First-principles data

According to vdW-DF3-opt1, the neutral C interstitial in Y6Si2PTe3 (C2/m) (36-atom cell, from the pure elements) (remark: doubtful: it includes the strain energy of another functional's geometry) has a defect formation energy of 2.0 eV.